Computed values

With r2SCAN+rVV10, we obtain for monoclinic Ag2In2TeS3 (C2) a pressure coefficient of the highest-frequency mode of 7.3 cm-1/GPa, a mode Grüneisen parameter γ of the highest optical phonon of 1.28, a lowest mode gamma of vibrations at 50 cm-1 or higher of -0.7 and an elastic bulk modulus of 55 GPa.
Calculations on MnAsO4·H2O (C2/c) with r2SCAN+U yield a first-neighbor distance r(H–O) of 0.99 angstrom, a first-neighbor distance r(As–O) of 1.68 angstrom and a first-neighbor distance r(Mn–O) of 1.91 angstrom.
Calculations on orthorhombic BaMgSnSb2 (Cmc21) (T = 300 K) with r2SCAN+rVV10 yield a cubic anharmonicity of the forces at classical thermal amplitudes as a percentage of the harmonic term of 24, a 4ph percentage of the scattering rate of heat-carrying modes of 8 and a coherences' conductivity κC as a percentage of total lattice thermal conductivity of 8.
With r2SCAN+rVV10, we obtain for monoclinic CuMg2InSe4 (Cm) (T = 300 K) a cubic anharmonicity of the forces at classical thermal amplitudes as a percentage of the harmonic term of 23, a 4ph percentage of the scattering rate of heat-carrying modes of 17 and a coherences' conductivity κC as a percentage of total lattice thermal conductivity of 2.
With r2SCAN+rVV10, we obtain for Ba(AsF6)2 (P1) a barium phonon band centre of 95 1/cm, an arsenic phonon band centre of 346 1/cm and a fluorine phonon band centre of 351 1/cm.
With r2SCAN, we obtain for orthorhombic SrCa3Ge2 (Pmc21) (T = 300 K) a heat-carrier mean free path (median) of 14 nm, a median group velocity of heat-carrying phonons of 2.3 km s⁻¹ and a median phonon lifetime (heat-carrying modes) of 5.6 ps.
Calculations on trigonal ZnHfN2 (P3m1) with r2SCAN yield an rms thermal displacement of Zn atoms parallel to c at 298 K of 0.060 angstrom, a u_rms,⊥c(Zn, 298 K) of 0.092 angstrom, an rms thermal displacement of Hf atoms parallel to c at 298 K of 0.068 angstrom, a u_rms,⊥c(Hf, 298 K) of 0.056 angstrom, an rms thermal displacement of N atoms parallel to c at 298 K of 0.063 angstrom and a u_rms,⊥c(N, 298 K) of 0.065 angstrom.
With r2SCAN, we obtain for Ti3VN4 (Pm-3m) a titanium phonon band centre of 251 1/cm, a vanadium phonon band centre of 243 1/cm and a nitrogen phonon band centre of 539 1/cm.